Calculated properties

With DFT-r2SCAN, we obtain for O trapped at a vacancy of Mo in MoP in P-6m2 (O next to 2 Mo and 4 P) a shortest O-Mo interatomic distance of 2.04 angstrom, a shortest O-P interatomic distance of 2.44 angstrom and an O–vacancy distance (vacancy on the nearest ideal Mo site) of 1.59 angstrom.